At the r²SCAN on HSE06 geometries level, an Y–W defect pair (YHf–WHf) in monoclinic HfO2 (charge 0, spin 1/2, about C1 symmetry, nucleus: Hf with 7 O at 2.04 to 2.33 Å, 3.42 Å from the atom with the most spin) (remark: hardly checked against measurements for such a metal; the isotropic part lacks core polarization) shows a Hf-177 isotropic HFCC of 6.18 MHz and a ¹⁷⁷Hf dipolar HFC A_dip (A∥ = A_iso + 2A_dip) of 0.72 MHz.